CHCHO* → C$_2$H$_2$* + O* on Mo(111)
functional: harmonic transition-state theory on rev-vdW-DF2
remark: this method missed its lab check on barriers
log10 of the forward rate constant in s⁻¹ (200 °C): 6.5
log10 of the forward rate constant in s⁻¹ (300 °C): 7.6
log10 of the forward rate constant in s⁻¹ (400 °C): 8.4
log10 of the backward rate constant in s⁻¹ (300 °C, per site at unit coverages): -3.8

ZrO$_2$ (011) surface (polar orthorhombic phase, space group Pca2_1, No. 29), polar axis c, with water at a chemical potential of -1.0 eV from a free molecule's energy at 0 K, lowest termination found, mean of both sides, with H⁺ taken off on the polarization's positive face and H⁺ added on its negative one
functional: r2SCAN+rVV10
remark: not checked against measurements
water coverage: 7.9 H2O per nm²

Co at the Rh(111)/TiN(111) coincidence interface with N-terminated TiN, 1 solute per 1.00 nm², 16:13 surface unit cell match, twist angle 13.9°, TiN strain -0.4% and -0.4%
functional: PBEsol
remark: not checked against measurements; an idealized interface, with no sites tried inside the TiN
segregation energy from a substitutional site in bulk Rh (negative if bound) (most stable site): -0.27 eV

clean Pt(111), HfCl4 adsorbed on a full inhibitor layer of ethanol (bound by EtOH → C2H5O* + ½ H2; 4.2 per nm²), lateral cell area 1.67 nm², under 10 Pa of gas
functional: transition-state theory on optB88-vdW//r2SCAN+rVV10
remark: not checked against measurements; the reference layer relaxed to a lower form; with estimated vibrations
log10 of the equilibrium fractional coverage by the intact molecule, ignoring reactions (250 °C): -0.3

SrNbO$_3$/t-PbZr$_{0.5}$Ti$_{0.5}$O$_3$ (P4mm)/SrNbO$_3$ (001) junction with NbO$_2$-terminated electrodes at zero bias (short circuit), 17 cation planes thick, ending in PbO, ordered alloy, cubic perovskite SrNbO3 strained to fit the film, abrupt single-domain model, at the interface that the polarization points away from
functional: r2SCAN+rVV10
remark: not checked against measurements
distance from the film's outermost cations to the electrode's first plane: 2.50 Å
buckling of the electrode's first plane: 0.21 Å
Bader charge of the nearer half of the electrode: 2.04 e/nm²
mean Bader charge of the film's outermost O: -1.25 e
greatest height of the film's O beyond its outermost cations: 0.48 Å

Ti(C$_6$H$_6$) adspecies on the Al termination of Al$_3$Ti(110)
functional: rev-vdW-DF2
shortest bond from adsorbate Ti to surface Al: 2.64 Å
longest Ti-C bond length within the adsorbate: 2.38 Å
longest C-C bond length within the adsorbate: 1.44 Å

a-HfO$_2$ functionalized with OH at 6.7 groups/nm², C atom (in C8H25N4Sn; bonded to 3 H and N; one of 8 alike) of reacted Sn(NMe2)4 (turned into C8H25N4Sn (with H from the slab, on Hf and O)), coverage = 0.84/nm2
functional: r2SCAN+rVV10
remark: one small patch, and a learned potential made the glass; other products may be lower
shortest bond length C-H: 1.09 Å
longest bond length C-H: 1.10 Å
bond length C-N: 1.44 Å
height above the adsorbate-free surface's top heavy atom: 2.9 Å

electron-induced dipolar dissociation of gaseous SiH$_2$Br into Br⁻ and SiH$_2$⁺
functional: CCSD(T)//ωB97X-D3(BJ)
remark: not checked against measurements
thermochemical threshold energy at 0 K: 8.77 eV

Sc-doped monoclinic ZrO$_2$ (P21/c) with Sc on 6.25% of cation sites and charge-compensating vacancies on 1.56% of O sites, epitaxially strained to the (111) plane of the polar phase at +3% biaxial strain, in its own lowest-energy orientation, single Zr$_{30}$Sc$_2$O$_{63}$ SQS
functional: r2SCAN+rVV10
remark: not checked against measurements
shortest edge of the pseudocubic cell: 5.005 Å
middle edge of the pseudocubic cell: 5.160 Å
longest edge of the pseudocubic cell: 5.359 Å

wurtzite GaN, zinc on the gallium site (Zn$_{\mathrm{Ga}}$)
functional: r2SCAN with HSE06 band edges
remark: a further charge may be stable; this method missed its lab check
highest stable charge: 0.00 e
lowest stable charge: -1 e

AlCl₃ on the bare CoSi₂(111) surface, terminated by a complete Si-Co-Si trilayer, molecular adsorption, coverage 0.91 nm⁻²
functional: rev-vdW-DF2
remark: not checked against measurements; counts from the monomer, though the vapour can be largely dimers
adsorption energy (negative if bound): -1.54 eV

bulk MgCl2 [R-3m], etch reaction MgCl2(s) + HI(g) → MgClI(g) + HCl(g)
functional: HSE06-D3(BJ)//r2SCAN+rVV10
remark: only r2SCAN+rVV10 has a lab check's verdict
overall reaction energy per atom removed: 2.67 eV